{"formula": "Fe3Co4Si", "sg": "P4/mmm", "xc": "DFT-r2SCAN", "calculated band gap [eV]": 0.00}
{"formula": "VSe", "sg": "P6_3/mmc", "case": "(0001) in-plane biaxial strain of -1%", "xc": "DFT-PBEsol", "remark": "not the ground state", "density of states within about 0.2 eV of the Fermi level [states/eV per atom]": 1.055, "mean Fermi velocity [10⁵ m/s]": 2.255, "spin polarisation near the Fermi level [%]": 42.43, "largest spin moment on one atom [μB]": 1.762, "energy relative to the unstrained cell [meV/atom]": 0.863, "mean in-plane stress, positive in tension [GPa]": -0.692}
{"formula": "PbHgSe2", "sg": "C2/m", "xc": "PET-MAD-S 1.6 (machine-learned potential)", "formation energy [eV per atom]": -0.38}
{"formula": "Sc3Zn2In", "sg": "P4/mmm", "xc": "BEEF-vdW", "remark": "without LO-TO splitting", "highest zone-center phonon frequency [cm⁻¹]": 205}
{"formula": "MoW7", "sg": "P4/mmm", "xc": "TPSS", "density of states within about 0.2 eV of the Fermi level [states/eV per atom]": 0.502}
{"formula": "As2Se3", "sg": "P-3m1", "xc": "rev-vdW-DF2", "mean electron effective mass [electron masses]": 0.11, "observed": "As2Se3 (phase not stated): electron mass = 0.36 m_e"}
{"formula": "UCoAl4", "sg": "P-62m", "case": "uniaxially strained by +3% along [0001], zero transverse strain", "xc": "DFT-PBEsol", "net magnetic moment [μB per atom]": 0.30}
{"formula": "VHfTaS6", "sg": "R3", "xc": "rev-vdW-DF2", "net magnetic moment [μB per atom]": 0.20}